DFT results

1. Sc12Co5Zn (Immm): r2SCAN enthalpy of formation -0.18 eV/atom
2. CaPbCdBr6 (P-31c): r2SCAN+rVV10 enthalpy of formation -1.43 eV/atom
3. RbCu2ZrCl8 (P-1): r2SCAN+U+rVV10 enthalpy of formation -1.55 eV/atom
4. Sr2CuO2Se (P4/mmm): r2SCAN enthalpy of formation -2.08 eV/atom
5. K3SnSb3 (Cm): r2SCAN+rVV10 enthalpy of formation -0.49 eV/atom
6. TlCoBr4 (P-1): r2SCAN+U+rVV10 enthalpy of formation -0.55 eV/atom
7. Ag2Au8Bi (C2/m): r2SCAN enthalpy of formation 0.03 eV/atom
8. La2MnScSe6 (P21/c): r2SCAN+rVV10 enthalpy of formation -1.85 eV/atom
9. BaPdScSe3 (Pnma): r2SCAN+rVV10 enthalpy of formation -1.67 eV/atom
10. Ba2CeNpS6 (P21/c): r2SCAN+rVV10 enthalpy of formation -2.20 eV/atom
11. Ti6Zn5In (Immm): r2SCAN enthalpy of formation -0.26 eV/atom
12. K4TlNp3O12 (Im-3m): r2SCAN enthalpy of formation -2.60 eV/atom